## Ta$_3$Sb$_5$O$_{16}$ (P-1, triclinic)
G0W0 with spin-orbit coupling results
calculated band gap: 4.02 eV

## Cs$_2$ZrSnTe$_4$ (P2/m, monoclinic)
r2SCAN+rVV10 results
calculated band gap: 0.00 eV

## MgZr$_3$N$_4$ (Pm-3m, cubic)
r²SCAN results
E$_{surf}$ for the lowest-energy termination of the most easily formed face: 1.53 J m⁻²

## PbLa2Bi9O2Se7 (Cm), (001) surface
r²SCAN results
r2SCAN E$_{ads}$(H$_2$O, molecular): -0.84 eV

## WMo$_2$S$_{14}$ (C2, monoclinic)
HSE06+D3 results
calculated band gap: 2.35 eV

## CsGdF4 (Pnma)
r²SCAN results
remark: the magnetic order is undecided
largest atom-resolved magnetic moment: 6.85 Bohr magnetons
magnetization: 0.82 T
lowest energy among non-FM spin configurations, referenced to FM: 0.0 meV per magnetic atom

## Co2HfGe (Fm-3m), (110) surface
r²SCAN results
specific surface energy: 2.09 J m⁻²

## Zr$_2$Ge$_2$SiTe (Cmcm, orthorhombic)
r2SCAN+rVV10 results
magnetization M: 0.00 μB per atom

## Na$_2$CN$_2$ (C2/m, monoclinic)
r²SCAN results
modulus of rigidity (G): 24 GPa
Young's modulus of elasticity: 61 GPa

## NiCr$_2$O$_7$ (C2/c, monoclinic)
r2SCAN+U results
modulus of rigidity (G): 34 GPa
Young's modulus of elasticity: 85 GPa

## LaRuOsSi2 (P4/nmm)
r²SCAN results
ΔE$_f$: -0.70 eV atom⁻¹

## CsBa2Sr2Ca2H5S4 (I4/mmm), (001) surface
r²SCAN results
specific surface energy: 0.33 J m⁻²

## (100)-oriented L10 PtZn surface
r²SCAN results
specific surface energy: 1.81 J m⁻²

## (201)-oriented SrHgCd$_2$GeS$_6$ surface (Cc, monoclinic)
r²SCAN results
remark: perhaps lowered by a distortion
specific surface energy: 0.41 J m⁻²

## BaSc$_{11}$Zr$_4$N$_{16}$ (I4/mmm, tetragonal)
r²SCAN results
ΔE$_f$: -1.93 eV atom⁻¹

## BiTa7V7ReO40 (Cm)
r2SCANh results
D$_{calc}$: 4.87 g/cc
decomposition energy ΔE$_d$ (compound minus competing phases): 28 meV atom⁻¹

## Ba$_2$Ag$_2$ZnO$_2$Se$_2$ (Cmce, orthorhombic)
r²SCAN results
D$_{calc}$: 6.68 g/cc
decomposition energy ΔE$_d$ (compound minus competing phases): 21 meV atom⁻¹
cohesive energy: 4.06 eV atom⁻¹

## Ge$_6$Si$_{65}$Sb$_4$ (R3, rhombohedral)
HSE06 results
volume per atom: 20.9 Å³ per atom

## CuZn$_2$GaTe$_4$ (I-42m, tetragonal)
HSE06+D3 results
magnetization M: 0.00 μB per atom

## Bi5As11O23 (P1)
r2SCAN+rVV10 results
D$_{calc}$: 6.13 g/cc
cohesive energy: 4.18 eV atom⁻¹

## NaBa2Sr2SiS4 (I-4)
HSE06 results
calculated smallest direct gap: 2.24 eV
calculated band gap including spin-orbit coupling: 2.17 eV

## Ca2ErTaO6 (R3), (11-20) surface
HSE06, as a correction to r2SCAN results
remark: a learned potential puts a cut that couldn't be used 0.35 J/m² lower; 4f levels left out
electron affinity χ calculated with HSE06: 1.16 eV
IP_HSE06: 7.54 eV

## Ni$_2$RuRe$_3$O$_{12}$ (Cmmm, orthorhombic)
r²SCAN results
D$_{calc}$: 8.40 g/cc
decomposition energy ΔE$_d$ (compound minus competing phases): 39 meV atom⁻¹
cohesive energy: 5.52 eV atom⁻¹
Fermi-level density of states: 0.12 per eV per atom

## Ta$_6$MoN$_7$ (P-6, hexagonal)
r²SCAN results
volume per atom: 10.7 Å³ per atom